[PBEsol on HSE06 geometries] corundum (alumina), (Ca(Al) + Cu(i)) complex, charge +1, spin 1/2, about C1 symmetry, nucleus: O with 4 Al at 1.89 to 2.09 Å and 1 Cu at 2.03 Å, 2.03 Å from the atom with the most spin: isotropic part of the ¹⁷O hyperfine tensor = -9.74 MHz, ¹⁷O anisotropic hfi parameter (A∥ − a)/2 = -7.66 MHz, ¹⁷O NQCC = 2.27 MHz, Voronoi spin population of the atom = 0.039 electrons
[optB88-vdW//rev-vdW-DF2] elementary step Ru(chd)(CO)3(ads) → Ru(cyclo[CH2CHCHCHCHCH])(CO)3(ads) + H(ads) on NH-precovered Ru(10-15) (5.9 NH/nm²), 1.69 nm² cell, chd: 1,3-cyclohexadiene (remark: the same calculation in rev-vdW-DF2 missed its lab check on clean surfaces' barriers; the layer rearranges into a higher form than its reference, and a lower one may exist; an adsorbed state may be short-lived; the search may have missed a lower arrangement of the layer; DFT didn't follow the whole path): activation energy from the adsorbed reactant = 1.38 eV
[HSE06] zircon-type hafnium silicate, Sc(Hf) center, total spin moment of 2 μB in the +1 charge state and 1 μB in the 0 charge state (remark: the same atoms are lower as another defect; from an extrapolated curve; such values missed their lab check): Franck–Condon shift d_FC in charge state +1, from the geometry of charge state 0 = 0.91 eV, Huang–Rhys factor S for relaxation in charge state +1 from the geometry of charge state 0 = 23
[DD-PBE0 on HSE06 geometries] tetragonal strontium titanate, vanadium substitutional on titanium, charge 0, spin 1/2, about C1 symmetry, nucleus: V with 6 O at 1.75 to 2.02 Å, part of the defect and with the most spin (remark: some of the distortion may be the host's own): Voronoi spin population of the atom = 0.916 electrons
[ωB97X-D3(BJ)] reactant complex of the gas-phase addition MoO2Br2 + SiH3N(CH3)2 → MoO(N(CH3)2)(SiH3O)Br2, in the singlet electronic state: entropy relative to the separated reactants at 298 K and 1 bar = -198.7 J/(mol K), net charge of the first reactant fragment from Hirshfeld population analysis = -0.19 e
[DLPNO-CCSD(T)/CBS//B3LYP-D4 plus ωB97M-V/SMD solvation] reaction HF + TiF3(OSi(OH)3) → Si(OH)4 + TiF4 in aqueous solution, un-ionized molecules at 1 M in pure water, without explicit solvation (remark: checked against only a few measurements; the continuum hydrates HF too weakly): reaction free energy at 25 °C = -21.6 kJ mol⁻¹
[r2SCAN] bixbyite indium oxide (Ia-3), Te(O) center, total spin moment of 1 μB in the +5 charge state and 0 μB in the +4 charge state (remark: one charge is never the lowest (negative U); it has rearranged away from the named sites; an unsure charge correction; one charge would lose its carrier to a band; such barriers missed their lab check, and real ones can be far lower): E_b (Marcus), electron capture, q = +5 = 0.29 eV
[ωB97M-V with measured sublimation enthalpies and rev-vdW-DF2's formation energy of the solid] the reaction 2 Co(tmeda)Cl2(g) + 13 AlH3(N(CH3)3)(g) → Co2Al9(s) + 4 AlCl(g) + 13 N(CH3)3(g) + 4 C2H4(g) + 4 HCN(g) + 51/2 H2(g), tmeda: tetramethylethylenediamine (remark: this method missed its lab check): heat of reaction at 298 K (ΔH) = 11.22 eV
[PBE0-D3(BJ) on r2SCAN+rVV10 geometries] carbon-doped oxide (SiCOH) with one CH3 for every three Si (amorphous Si30C10O55H30 model), reaction Si-O + H2S → Si-SH + H-O of one molecule with one Si-O bond, for one 1.63 Å Si–O bond chosen for its low-energy transition state, attacked Si coordinated by 4 O, leaving O by 2 Si, Si–O–Si angle 126° (remark: the glass is a bond-switching model): theoretical E_g (Γ point, unreacted cell without the molecule) = 8.08 eV, theoretical zone-centre energy gap of the cell before the neighbouring molecule reacts = 6.43 eV, theoretical Γ-point band gap of the cell at the transition state = 7.22 eV, theoretical zone-centre energy gap of the cell at the product geometry = 6.77 eV
[RPBE ΔSCF on r2SCAN+rVV10 geometries] clean TiN(100) slab, Zr atom (in C9H24N3Zr; bonded to 3 N, and to N of the surface) of the adsorbed product of the step Zr(NEtMe)4 → Zr(NEtMe)3* + NEtMe*, surface coverage 0.86 nm⁻² (remark: not checked against measurements; the product may have lower forms; less sure for a transition metal in a compound): core-level Zr 3d5/2 binding-energy shift (relative to Zr bonded to 4 N in gaseous Zr(NEtMe)4, after adding the adsorbate-free surface's work function) = -2.29 eV
[RPBE ΔSCF on r2SCAN+rVV10 geometries] p(2×2)-O/Ir(111) (0.25 ML, fcc hollow), O atom (bonded to C, and to Ir of the surface) of intact adsorbed EtCOOH, surface coverage 0.98 nm⁻² (remark: not checked against measurements; at best metastable, as a reacted form is lower): core-level O 1s binding-energy shift (relative to O bonded to C in gaseous EtCOOH, after adding the adsorbate-free surface's work function) = -0.51 eV
[rev-vdW-DF2] OH-terminated 4H-SiC(0001), one OH per outermost Si atom, ordered monolayer of the aminosilane C16H21NSi (O-H* + R-SiMe2(NMe2) → O-SiMe2R* + HNMe2, R = biphenyl-4-yl), packing density 2.44 molecules/nm², 1 per supercell (remark: this kind of calculation missed its lab check; on the hexagonally stacked one of this polytype's two terraces; such tilts were far too large): chain tilt with respect to the substrate normal = 53 °